{"formula": "BeLa2Sb2Te", "sg": "P-6m2", "case": "at 1.5 GPa", "xc": "DFT (r2SCAN)", "electron band mass [m₀]": 0.55}
{"formula": "TiMo₂AlCo₈", "sg": "P3m1", "xc": "EAM (force field)", "remark": "without LO-TO splitting", "top zone-centre optical mode [1/cm]": 395}
{"formula": "SnCdSeTe", "sg": "Pmm2", "xc": "PET-OMat-S (machine-learned potential)", "cell volume per atom [A^3/atom]": 37.3}
{"formula": "MgZn₄Se₅", "sg": "R3m", "xc": "PBE+D3", "enthalpy of formation [eV/atom]": -0.76}
{"formula": "NbS₂ (niobium disulfide)", "case": "freestanding sheet", "xc": "DFT (PBEsol)", "frequency of the lowest Γ-point optical mode (negative values denote imaginary frequencies) [1/cm]": 228.5}
{"formula": "beta-tridymite SiO2", "sg": "P63/mmc", "case": "+2.4% biaxial strain in the (0001) plane", "xc": "AM05", "electron band mass [m₀]": 0.99, "measured": "SiO2 (amorphous): electron mass 0.5 m_e (film, tunnelling effective mass, thermally grown thin oxide, Fowler-Nordheim tunnelling)"}
{"formula": "Al₃PAs₂", "sg": "P3m1", "xc": "PBE+D3(BJ)", "polycrystalline shear wave velocity [km s⁻¹]": 3.585, "elastic-constant Debye temperature TD [K]": 424.2}
{"formula": "MgZnSc₄Se₈", "sg": "F4̄3m", "case": "-2% biaxial strain in the (001) plane", "xc": "MACE-MPA-0 (machine-learned potential)", "total energy per atom referenced to zero strain [meV atom⁻¹]": 4.210, "average of the two in-plane principal stresses (tension taken as positive) [GPa]": -1.361}